First-principles data

HSE predicts that a N dopant on an O site in cubic Y₂O₃ has a d_NN(N–Y) at q = -1 of 2.20 Å and a N displacement from the ideal lattice site, charge state -1 of 0.02 Å. r²SCAN gives the N interstitial in trigonal YOF (remark: the guest may have taken a host atom's site) a d_NN(N–Y) at q = -3 of 2.18 Å.